AuAsTe (space group P2_1/c) was studied in TM, where its average volume per atom equals 25.5 Å3/atom.

Within v2-sregTM, Mg incorporated on the Pd sublattice in PdAl (space group P2_13) (12.5% Mg) is found to have a density of electronic states g(E) within roughly 0.4 eV on either side of the Fermi level of 0.212 states/eV per atom.